We ran rev-vdW-DF2 on r²SCAN+rVV10 geometries on one Ar atom in PSG with a 1:8 P:Si atomic ratio (modeled as Si32P4O74) (remark: not checked against measurements; the glass is a bond-switching model) and found that its median permeation activation energy EP (5 cells, maximum along the most favorable pathway through the glass, measured from the free gas) is 1.20 eV and its median percolation barrier for diffusion through 5 glass cells, each measured from its deepest site is 1.41 eV.
We ran PBE0-D3(BJ) on r²SCAN+rVV10 geometries on one H2 molecule in amorphous MgSiO3 (at one cell's bottleneck, in a ring of 2 Mg, 2 Si and 4 O atoms, centred 1.8 Å from the nearest atom of the undisturbed glass, closest contact H to Mg 1.86 Å) (remark: not checked against measurements; a learned potential made the glass; a lower path may be missing) and found that its activation energy for permeation, from the gas phase to the top of the easiest path through the glass is 1.36 eV and its migration barrier from the lowest-energy site to the highest saddle point on the most favorable path through the glass is 1.53 eV.
When one H2O molecule in OSG network (SiCOH) of composition Si30C10O55H30 with a third as many CH3 groups as silicon atoms (at one cell's limiting aperture, a ring window of 13 Si and 13 O atoms, centered 1.35 Å from the closest atom of the undeformed glass, nearest contact H–O 1.80 Å) is calculated with r²SCAN on r²SCAN+rVV10 geometries (remark: not checked against measurements; the glass is a bond-switching model; one of the path's saddles is unconfirmed, so the barrier may be too low; a lower path may be missing), the activation energy for permeation, from the gas phase to the top of the easiest path through the glass is 0.15 eV and the migration barrier from the lowest-energy site to the highest saddle point on the most favorable path through the glass is 0.49 eV.
When one Xe atom in a-SiN:H with 20 at.% H (Si44N62H26 model) (in a ring of 9 Si and 9 N atoms at the bottleneck of a single cell, with a closest contact of 2.42 Å (Xe–H), centered 1.68 Å from the nearest atom in the unperturbed amorphous structure) is calculated with r²SCAN on r²SCAN+rVV10 geometries (remark: not checked against measurements; the glass is a bond-switching model), the activation energy for permeation, from the gas phase to the top of the easiest path through the glass is 3.62 eV and the migration barrier from the lowest-energy site to the highest saddle point on the most favorable path through the glass is 3.72 eV.
We ran r²SCAN on r²SCAN+rVV10 geometries on one HCl molecule in amorphous C96H54 (a-C:H, [H] = 36 at.%) (diffusion bottleneck of a single cell, 27-atom C ring, center 1.48 Å from the nearest atom of the guest-free host, shortest contact d(H–C) = 1.45 Å) (remark: not checked against measurements; the glass is a bond-switching model; for the intact gas, which may also react with the glass) and found that its activation energy for permeation, from the gas phase to the top of the easiest path through the glass is 3.80 eV and its migration barrier from the lowest-energy site to the highest saddle point on the most favorable path through the glass is 3.99 eV.
When one CH4 molecule in amorphous SiBCN network in which 8% of the atoms are hydrogen (simulation cell Si28B24N54C8H10) (at the diffusion bottleneck of one model cell, within a ring of 7 silicon, 2 boron and 9 nitrogen atoms, centred 1.58 Å from the nearest atom of the undistorted glass, with a closest contact of 1.57 Å between H and H) is calculated with r²SCAN+rVV10 (remark: not checked against measurements; the glass is a bond-switching model; for the intact gas, which may also react with the glass), the activation energy for permeation, from the gas phase to the top of the easiest path through the glass is 0.75 eV, the migration barrier from the lowest-energy site to the highest saddle point on the most favorable path through the glass is 1.16 eV and the zero-point energy (ZPE) correction to the energy barrier for permeation is 0.11 eV.
We ran r²SCAN+rVV10 on one HCl molecule in amorphous phase of Si4O5N2 (diffusion bottleneck of a single cell, in an Si7N1O6 ring, centered 2.02 Å from the closest atom of the guest-free glass, closest contact d(H–O) = 2.05 Å) (remark: not checked against measurements; a learned potential made the glass; for the intact gas, which may also react with the glass) and found that its activation energy for permeation, from the gas phase to the top of the easiest path through the glass is 2.83 eV, its migration barrier from the lowest-energy site to the highest saddle point on the most favorable path through the glass is 3.32 eV and its zero-point energy (ZPE) correction to the energy barrier for permeation is 0.10 eV.
When one Ne atom in SiO2 in a low-density amorphous state (at the bottleneck of one simulation cell, centered 2.95 Å from the nearest atom of the unperturbed glass, shortest guest–host contact Ne···O 2.96 Å) is calculated with r²SCAN+rVV10 (remark: not checked against measurements; the glass is a bond-switching model; the top is approximate, as no saddle converged), the activation energy for permeation, from the gas phase to the top of the easiest path through the glass is -0.08 eV, the migration barrier from the lowest-energy site to the highest saddle point on the most favorable path through the glass is 0.05 eV and the zero-point energy (ZPE) correction to the energy barrier for permeation is 0.00 eV.
We ran rev-vdW-DF2 on r²SCAN+rVV10 geometries on one CH4 molecule in amorphous SiO2 with one OH group per six Si atoms (Si36O75H6 model) (at one cell's limiting aperture, a ring window of 10 Si and 10 O atoms, centered 2.37 Å from the closest atom of the undeformed glass, nearest contact H–O 2.02 Å) (remark: not checked against measurements; the glass is a bond-switching model) and found that its activation energy for permeation, from the gas phase to the top of the easiest path through the glass is 0.90 eV and its migration barrier from the lowest-energy site to the highest saddle point on the most favorable path through the glass is 1.24 eV.
When one N2 molecule in amorphous phase of ZrO2 (at one cell's limiting aperture, a ring window of 4 Zr and 4 O atoms, centered 1.52 Å from the closest atom of the undeformed glass, nearest contact N–O 2.05 Å) is calculated with rev-vdW-DF2 on r²SCAN+rVV10 geometries (remark: not checked against measurements; a learned potential made the glass; for the intact gas, which may also react with the glass; a lower path may be missing), the activation energy for permeation, from the gas phase to the top of the easiest path through the glass is 4.69 eV and the migration barrier from the lowest-energy site to the highest saddle point on the most favorable path through the glass is 3.42 eV.
When one H2 molecule in amorphous phase of HfO2 (at one cell's limiting aperture, a ring window of 4 Hf and 4 O atoms, centered 1.28 Å from the closest atom of the undeformed glass, nearest contact H–O 1.48 Å) is calculated with r²SCAN+rVV10 (remark: not checked against measurements; a learned potential made the glass; bonds of the glass change; for the intact gas, which may also react with the glass), the activation energy for permeation, from the gas phase to the top of the easiest path through the glass is 2.51 eV, the migration barrier from the lowest-energy site to the highest saddle point on the most favorable path through the glass is 2.15 eV and the zero-point energy (ZPE) correction to the energy barrier for permeation is 0.22 eV.
When one Cl2 molecule in borophosphosilicate glass with a 3:2:14 molar ratio of boron to phosphorus to silicon (model composition Si28B6P4O75) is calculated with PBE0-D3(BJ) on r²SCAN+rVV10 geometries (remark: not checked against measurements; the glass is a bond-switching model; in some cells a lower path may be missing), the median permeation activation energy EP (5 cells, maximum along the most favorable pathway through the glass, measured from the free gas) is 1.52 eV and the median percolation barrier for diffusion through 5 glass cells, each measured from its deepest site is 1.71 eV.
When one Xe atom in H-free amorphous silicon oxycarbide with 9 at.% C (Si42C10O64 model) (diffusion bottleneck of a single cell, in an Si10C1O9 ring, centered 2 Å from the closest atom of the guest-free glass, closest contact d(Xe–O) = 2.75 Å) is calculated with rev-vdW-DF2 on r²SCAN+rVV10 geometries (remark: not checked against measurements; the glass is a bond-switching model), the activation energy for permeation, from the gas phase to the top of the easiest path through the glass is 2.15 eV and the migration barrier from the lowest-energy site to the highest saddle point on the most favorable path through the glass is 2.55 eV.
When one H2 molecule in amorphous phase of Nb2O5 (at one cell's limiting aperture, a ring window of 6 Nb and 6 O atoms, centered 2.03 Å from the closest atom of the undeformed glass, nearest contact H–O 2.04 Å) is calculated with r²SCAN on r²SCAN+rVV10 geometries (remark: not checked against measurements; a learned potential made the glass), the activation energy for permeation, from the gas phase to the top of the easiest path through the glass is 0.92 eV and the migration barrier from the lowest-energy site to the highest saddle point on the most favorable path through the glass is 0.86 eV.
When one He atom in hydrogenated amorphous silicon carbonitride (SiCN:H) with 21% H (modelled as Si46N32C26H28) (at one cell's bottleneck, in a ring of 10 Si, 6 C and 4 N atoms, centred 1.73 Å from the nearest atom of the undisturbed glass, closest contact He to H 1.93 Å) is calculated with PBE0-D3(BJ) on r²SCAN+rVV10 geometries (remark: not checked against measurements; the glass is a bond-switching model), the activation energy for permeation, from the gas phase to the top of the easiest path through the glass is 0.17 eV and the migration barrier from the lowest-energy site to the highest saddle point on the most favorable path through the glass is 0.20 eV.
We ran rev-vdW-DF2 on r²SCAN+rVV10 geometries on one Ne atom in amorphous SiOCN with 11% H (modelled as Si40O40N18C10H14) (at one cell's bottleneck, in a ring of 8 Si, 1 C, 2 N and 5 O atoms, centred 2.13 Å from the nearest atom of the undisturbed glass, closest contact Ne to H 2.23 Å) (remark: not checked against measurements; the glass is a bond-switching model) and found that its activation energy for permeation, from the gas phase to the top of the easiest path through the glass is 0.11 eV and its migration barrier from the lowest-energy site to the highest saddle point on the most favorable path through the glass is 0.22 eV.
When one H2 molecule in organosilicate glass (SiCOH) with CH2 as a quarter of its bridges (modelled as Si32C16O48H32) (at one cell's bottleneck, in a ring of 9 Si, 1 C and 8 O atoms, centred 2.17 Å from the nearest atom of the undisturbed glass, closest contact H to H 2.06 Å) is calculated with r²SCAN on r²SCAN+rVV10 geometries (remark: not checked against measurements; the glass is a bond-switching model), the activation energy for permeation, from the gas phase to the top of the easiest path through the glass is 0.40 eV and the migration barrier from the lowest-energy site to the highest saddle point on the most favorable path through the glass is 0.46 eV.
We ran r²SCAN+rVV10 on one Ar atom in amorphous HfSiO4 (at one cell's bottleneck, in a ring of 3 Hf, 4 Si and 7 O atoms, centred 1.53 Å from the nearest atom of the undisturbed glass, closest contact Ar to O 2.58 Å) (remark: not checked against measurements; a learned potential made the glass) and found that its activation energy for permeation, from the gas phase to the top of the easiest path through the glass is 2.15 eV, its migration barrier from the lowest-energy site to the highest saddle point on the most favorable path through the glass is 2.41 eV and its zero-point energy (ZPE) correction to the energy barrier for permeation is 0.02 eV.
We ran r²SCAN on r²SCAN+rVV10 geometries on one H2O molecule in amorphous hydrogenated silicon with 10 at.% hydrogen content (simulated as H12Si108) (remark: not checked against measurements; a learned potential made the glass; for the intact gas, which may also react with the glass; in some cells the gas is partly an ion, which semilocal DFT favours, or a lower path may be missing, or what the saddle joins is unconfirmed, or one of the path's saddles is unconfirmed, so the barrier may be too low) and found that its median permeation activation energy EP (5 cells, maximum along the most favorable pathway through the glass, measured from the free gas) is 2.83 eV and its median percolation barrier for diffusion through 5 glass cells, each measured from its deepest site is 3.13 eV.
We ran PBE0-D3(BJ) on r²SCAN+rVV10 geometries on one Ne atom in a-SiCN:H with 39 at.% H (modeled as Si36N22C28H54) (at the bottleneck of one simulation cell, centered 1.96 Å from the nearest atom of the unperturbed glass, shortest guest–host contact Ne···H 2.19 Å) (remark: not checked against measurements; the glass is a bond-switching model) and found that its activation energy for permeation, from the gas phase to the top of the easiest path through the glass is 0.16 eV and its migration barrier from the lowest-energy site to the highest saddle point on the most favorable path through the glass is 0.23 eV.
We ran PBE0-D3(BJ) on r²SCAN+rVV10 geometries on one N2 molecule in porous organosilicate glass (SiCOH) with two methyl groups to three Si (modelled as Si27C18O45H54) (remark: not checked against measurements; the glass is a bond-switching model; in some cells a lower path may be missing, or the top is approximate, as no saddle converged, or what the saddle joins is unconfirmed) and found that its median permeation activation energy EP (5 cells, maximum along the most favorable pathway through the glass, measured from the free gas) is -0.13 eV and its median percolation barrier for diffusion through 5 glass cells, each measured from its deepest site is 0.08 eV.
We ran r²SCAN+rVV10 on one NO molecule in amorphous hydrogenated silicon carbide (a-SiC:H) containing 42 at.% hydrogen (Si40C44H60 model) (remark: not checked against measurements; the glass is a bond-switching model; the search can miss sites where the gas takes an electron or reacts; for the intact gas, which may also react with the glass; in some cells the gas is partly an ion, which semilocal DFT favours, or the barrier is only a lower bound for its path, or a lower path may be missing, or what the saddle joins is unconfirmed, or the top is approximate, as no saddle converged) and found that its median permeation activation energy EP (5 cells, maximum along the most favorable pathway through the glass, measured from the free gas) is 1.26 eV, its ZPE-corrected permeation barrier (highest point on the lowest-barrier path through the glass, relative to the free gas, median of 5 cells) is 1.31 eV, its median percolation barrier for diffusion through 5 glass cells, each measured from its deepest site is 1.53 eV and its diffusion barrier including zero-point energy, from the lowest-energy site to the top of the easiest path through the glass (median over 5 cells) is 1.55 eV.
When one H2O molecule in amorphous phase of Al2SiO5 (diffusion bottleneck of a single cell, in an Al4Si2O6 ring, centered 1.58 Å from the closest atom of the guest-free glass, closest contact d(H–O) = 1.35 Å) is calculated with r²SCAN+rVV10 (remark: not checked against measurements; a learned potential made the glass; for the intact gas, which may also react with the glass; a lower path may be missing), the activation energy for permeation, from the gas phase to the top of the easiest path through the glass is 1.47 eV, the migration barrier from the lowest-energy site to the highest saddle point on the most favorable path through the glass is 2.72 eV and the zero-point energy (ZPE) correction to the energy barrier for permeation is 0.11 eV.
When one Ar atom in amorphous Al2O3 (at one cell's bottleneck, in a ring of 6 Al and 6 O atoms, centred 0.88 Å from the nearest atom of the undisturbed glass, closest contact Ar to Al 2.22 Å) is calculated with r²SCAN+rVV10 (remark: not checked against measurements; a learned potential made the glass; bonds of the glass change; a lower path may be missing), the activation energy for permeation, from the gas phase to the top of the easiest path through the glass is 5.41 eV, the migration barrier from the lowest-energy site to the highest saddle point on the most favorable path through the glass is 4.73 eV and the zero-point energy (ZPE) correction to the energy barrier for permeation is 0.04 eV.
We ran rev-vdW-DF2 on r²SCAN+rVV10 geometries on one Kr atom in amorphous sp²-bonded BN (at one cell's bottleneck, in a ring of 9 B and 9 N atoms, centred 2.07 Å from the nearest atom of the undisturbed glass, closest contact Kr to N 2.60 Å) (remark: not checked against measurements; the glass is a bond-switching model; bonds of the glass change) and found that its activation energy for permeation, from the gas phase to the top of the easiest path through the glass is 2.03 eV and its migration barrier from the lowest-energy site to the highest saddle point on the most favorable path through the glass is 1.95 eV.